Calculated properties

Task: estimate the LAK result for RhPtCu6 (P-6m2).
Answer: theoretical bandgap 0.0 eV

Q: What does PBE give for ordered InP$_{0.8}$As$_{0.2}$ (I$\bar{4}$m2) (+0.75% isotropic strain within the (001) plane)?
A: The V/N is 27 Å³ per atom.